Simulation summary

With rev-vdW-DF2//r2SCAN+rVV10, we obtain for the reaction Sc* + 3 F* + 3 HNMe2(g) → Sc vacancy + Sc(NMe2)3(g) + 3 HF(g) at a top Sc atom (originally bonded to 6 F) on six-coordinated surface site of ScF$_3$(100) (1.62 nm² cell) (remark: r2SCAN+rVV10 missed its lab check on which materials etch; includes a rearrangement of the surface; the vacancy's form may be peculiar to r2SCAN+rVV10) a ΔE$_{rxn}$ per atom removed (overall reaction) of 8.29 eV.
Calculations on heavily thallium-doped 3C-SiC (F-43m) with 1.56% carbon-site substitution (7.6×10²⁰ cm⁻³) (periodic array of neutral dopants, at the undoped r2SCAN lattice, no spin-orbit coupling) with r²SCAN (remark: not checked against measurements; its carriers are neither clearly free nor bound) yield a calculated average energy above E$_V$ of the second-lowest majority-spin defect band in the gap of 1.52 eV, a calculated lower edge of the second-lowest majority-spin in-gap impurity band relative to the valence band maximum of 1.34 eV, a calculated top of the second-lowest majority-spin impurity band in the band gap, measured from the valence-band maximum of 1.71 eV, a filling of the second-lowest spin-majority impurity band within the gap of 100 %, a percentage of the second-lowest majority-spin gap impurity band residing on the Tl atom of 30 % and a contribution from atoms neighbouring the Tl impurity to the second-lowest-lying majority-spin defect band in the gap of 24 %.